We ran optB86b-vdW on AlGaB₂N₄ (Amm2, No. 38) (under biaxial strain of -2.25% in the (001) plane, other dimensions fixed) and found that its elastic strain energy is 16.60 meV/atom and its average in-plane stress (σxx + σyy)/2 (tensile > 0) is -14.41 GPa.
When scheelite-type LuVO4 (I41/a) (+1% biaxial strain in the (110) plane, other dimensions held) is calculated with DFT (PBEsol), the elastic strain energy is 2.441 meV/atom and the average in-plane stress (σxx + σyy)/2 (tensile > 0) is 3.419 GPa.
When HfCdCu₂Se₂Te₂ (Fmm2, No. 42) (-0.5% biaxial strain parallel to (001)) is calculated with SevenNet-0 (machine-learned potential), the elastic strain energy is 0.154 meV/atom and the average in-plane stress (σxx + σyy)/2 (tensile > 0) is -0.176 GPa.
We ran r2SCAN meta-GGA on BSi2P (I-42d) (+2.4% uniaxial strain along [100]) and found that its elastic strain energy is 5.547 meV/atom and its axial stress under uniaxial loading (tensile positive) is 4.979 GPa.